tetragonal Tl2NbO3F (No. 107), [100] axis strained by -1.5%, remaining dimensions unchanged by DFT-PBEsol => ΔE vs. the undeformed cell 2.382 meV/atom, uniaxial stress σ (positive in tension) -2.607 GPa
orthorhombic SiS (No. 36), [100] axis strained by +2.25%, remaining dimensions unchanged by rVV10 => ΔE vs. the undeformed cell 5.462 meV/atom, uniaxial stress σ (positive in tension) 3.496 GPa
AgAlS2 (Pna21), +3% uniaxial strain along [001] by PET-OMAD-S+D3(BJ) (machine-learned potential) => ΔE vs. the undeformed cell 4.456 meV/atom, uniaxial stress σ (positive in tension) 2.568 GPa
trigonal Ba3Mg2Cu2As4 (No. 164), under uniaxial strain of +1% in the [11-20] direction by DFT-r2SCAN => ΔE vs. the undeformed cell 0.686 meV/atom, uniaxial stress σ (positive in tension) 0.892 GPa
orthorhombic SrLaCuS3 (No. 63), under uniaxial strain of -1.6% in the [010] direction by PET-OMAD-S (machine-learned potential) => ΔE vs. the undeformed cell 0.762 meV/atom, uniaxial stress σ (positive in tension) -0.670 GPa
famatinite-type In3GaAs4, [001] axis strained by +3%, remaining dimensions unchanged by BEEF-vdW => ΔE vs. the undeformed cell 5.511 meV/atom, uniaxial stress σ (positive in tension) 2.069 GPa
rhombohedral In3GaSe3S (No. 160), under +3.6% shear between [11-20] and [0001] by SevenNet-l3i5+D3(BJ) (machine-learned potential) => ΔE vs. the undeformed cell 0.787 meV/atom, τ_shear 0.248 GPa
cubic CePt4In (No. 216), biaxially strained by -1% in the (001) plane by DFT-PBEsol => ΔE vs. the undeformed cell 2.851 meV/atom, ⟨σ_∥⟩ (tension positive) -2.573 GPa
orthorhombic Ga4AlAs3Sb2 (No. 44), biaxially strained by +1.5% in the (100) plane by DFT-r2SCAN => ΔE vs. the undeformed cell 4.726 meV/atom, ⟨σ_∥⟩ (tension positive) 2.048 GPa
6H-ZnS, biaxially strained by +1% in the (10-10) plane by PET-OMat-S (machine-learned potential) => ΔE vs. the undeformed cell 1.626 meV/atom, ⟨σ_∥⟩ (tension positive) 1.287 GPa
Na5HF4 (C2/m), -0.5% biaxial strain in the (010) plane by DFT-PBEsol => ΔE vs. the undeformed cell 0.306 meV/atom, ⟨σ_∥⟩ (tension positive) -0.462 GPa
monoclinic InGaAlTe3 (No. 8), (001) biaxial strain, ε_∥ = +2.4%, ε_⊥ = 0 by PET-MAD-S 1.6+D3(BJ) (machine-learned potential) => ΔE vs. the undeformed cell 6.763 meV/atom, ⟨σ_∥⟩ (tension positive) 1.299 GPa
monoclinic C4H9N (No. 14), under +2.25% shear between [100] and [010] by rVV10 => ΔE vs. the undeformed cell 0.106 meV/atom, τ_shear 0.154 GPa
orthorhombic MoIr2Co (No. 40), under uniaxial strain of +1% in the [100] direction by PET-OMat-S (machine-learned potential) => ΔE vs. the undeformed cell 1.884 meV/atom, uniaxial stress σ (positive in tension) 4.346 GPa
tetragonal Pd2AuMg (No. 131), under uniaxial strain of +1% in the [110] direction by PET-MAD-S 1.6 (machine-learned potential) => ΔE vs. the undeformed cell 0.480 meV/atom, uniaxial stress σ (positive in tension) 0.957 GPa
tetragonal UFeAs2 (No. 129), under uniaxial strain of +1% in the [100] direction by PET-OMat-S (machine-learned potential) => ΔE vs. the undeformed cell 0.764 meV/atom, uniaxial stress σ (positive in tension) 1.408 GPa
BiNbO4 (Cmc21), +1% uniaxial strain along [010] by PET-OMat-S (machine-learned potential) => ΔE vs. the undeformed cell 0.324 meV/atom, uniaxial stress σ (positive in tension) 0.734 GPa
trigonal KNaPH (No. 156), under uniaxial strain of +1.5% in the [11-20] direction by PET-OMat-S (machine-learned potential) => ΔE vs. the undeformed cell 0.526 meV/atom, uniaxial stress σ (positive in tension) 0.472 GPa
trigonal Cd6S2SeTe3 (No. 156), under uniaxial strain of +2% in the [0001] direction by Stillinger-Weber (force field) => ΔE vs. the undeformed cell 2.786 meV/atom, uniaxial stress σ (positive in tension) 1.474 GPa
tetragonal Cu2CdHfSe4 (No. 121), under uniaxial strain of -0.5% in the [001] direction by DFT-r2SCAN => ΔE vs. the undeformed cell 0.086 meV/atom, uniaxial stress σ (positive in tension) -0.174 GPa
tetragonal Fe5RhPt2 (No. 139), biaxially strained by +1% in the (001) plane by MACE-MPA-0 (machine-learned potential) => ΔE vs. the undeformed cell 0.966 meV/atom, ⟨σ_∥⟩ (tension positive) 1.116 GPa
tetragonal Nb5Mn4Ru (No. 123), biaxially strained by +3% in the (001) plane by DFT-PBEsol => ΔE vs. the undeformed cell 34.63 meV/atom, ⟨σ_∥⟩ (tension positive) 12.76 GPa
triclinic KSeO4 (No. 2), under uniaxial strain of +0.75% in the [100] direction by DFT-PBEsol => ΔE vs. the undeformed cell -0.023 meV/atom, uniaxial stress σ (positive in tension) 0.112 GPa
tetragonal Sn2Si5C (No. 82), (001) biaxial strain, ε_∥ = +3.6%, ε_⊥ = 0 by DFT-r2SCAN => ΔE vs. the undeformed cell 32.17 meV/atom, ⟨σ_∥⟩ (tension positive) 6.710 GPa